Computed values

Formula; Space group; Case; Theory; Remark; Result; measured
(001) wolframite-type MgO4W surface; No. 13; 10.0 Å thick film; HSE06@PBE; -; electron affinity 3.55 eV; -
Nb4InC3; P63/mmc; Zr substituting for Nb (6-fold site), 12.5% Zr; r²SCAN; -; density of states within about 0.4 eV of the Fermi level 0.254 states/eV per atom; -
Hf3O8Zr; No. 25; neutral Hf vacancy (V_Hf) (site 1 of 2), 24 atoms per supercell; PBEsol; -; "mean outward shift of the defect site's first shell of neighbours 0.138 Å; largest shift of a host atom 0.180 Å"; -
NbO5V; No. 9; neutral Cu interstitial (Cu_i), 28-atom cell, chemical potentials of the pure elements; rev-vdW-DF2; doubtful: it includes the strain energy of another functional's geometry; formation energy 0.69 eV; -
α-quartz SiO2; P3221; (0001) surface, 9.2 Å film; PET-OMat-S (machine-learned potential); -; surface energy 2.24 J/m²; SiO2 (quartz, P3121): mean surface energy 0.78 J/m² (powder)
C3NbSi2; No. 156; neutral C-on-Si antisite (C_Si) (site 1 of 2), 24-atom cell, chemical potentials of the pure elements; PBEsol; -; formation energy 3.67 eV; -
(11-20) F4KY surface; No. 166; 4.0 Å thick film; PBE; -; computed band gap 6.53 eV; -
MoSeTe; No. 187; Sb-for-Te substitution (Sb_Te), 1 in every 8 substituted; PBE+D3(BJ); -; substitution energy 0.95 eV; -